Calculations on a defect pair of a nitrogen-on-oxygen substitution and a lithium-on-gallium substitution in β-Ga2O3 (C2/m, no. 12) (charge +2, spin 1/2, on the Ga site with 4 O at a mean 1.84 Å and the O site with 3 Ga at a mean 1.87 Å, about C1 symmetry, nucleus: Ga with 4 O at 1.83 to 1.88 Å, 5.49 Å from the atom with the most spin) with hybrid DFT (HSE06) (remark: the isotropic part lacks core polarization) yield a smallest-magnitude principal value of the ⁶⁹Ga hyperfine tensor of 5.25 MHz, a middle principal value of A(⁶⁹Ga) by magnitude of 5.29 MHz and a gallium-69 hyperfine parameter along the principal axis of strongest coupling of 6.78 MHz.

With hybrid DFT (HSE06), we obtain for a defect pair of a manganese-on-gallium substitution and a calcium-on-gallium substitution in wurtzite GaN (P63mc, no. 186) (charge 0, spin 3/2, about Cs symmetry, nucleus: Ga with 4 N at 1.92 to 1.97 Å, 3.23 Å from the atom with the most spin, mean of 2 alike) (remark: the isotropic part lacks core polarization) a smallest-magnitude principal value of the ⁶⁹Ga hyperfine tensor of 27.3 MHz, a middle principal value of A(⁶⁹Ga) by magnitude of 27.6 MHz and a gallium-69 hyperfine parameter along the principal axis of strongest coupling of 33.1 MHz.